Simulation summary

Compound  Space group  Case  Theory  Result
MnRuY  Imma  -  r2SCAN+SOC  μ_orb of Mn (spins ∥ a) 0.011 μ_B; orbital magnetic moment of manganese with spins along c 0.006 μ_B
AuCa2Ga3  Cm  -  r2SCAN  Au-site Vzz 21.0 ×10²¹ V/m²; η of the EFG at Au 0.13; absolute value of the nuclear quadrupole coupling constant of gold 278 MHz; position of the highest-frequency peak in the gold NQR spectrum 139 MHz
Ir2Si3  P63/mmc  193Ir Mössbauer spectrum  r2SCAN  electric quadrupole splitting at the iridium nucleus -3.74 mm/s; Ir-site Vzz -24.3 ×10²¹ V/m²; η of the EFG at Ir 0.00
Au4KSn2  I-4c2  -  r2SCAN  absolute value of the nuclear quadrupole coupling constant of gold 204 MHz; position of the highest-frequency peak in the gold NQR spectrum 113 MHz